Simulation summary

At the r²SCAN+U level, RbNa2FeF6 in Fm-3m shows a maximum on-site magnetic moment of 4.08 Bohr magnetons, a magnetization of 0.00 T and a magnetic energy difference ΔE = E_other − EFM (lowest-energy other order) of -1 meV per magnetic atom.
In experiments on LaCuOS (P4/nmm), the band gap is 3.1 eV (298 K). At the HSE06 level, LaCuOS in P4/nmm shows a computed Eg of 2.89 eV.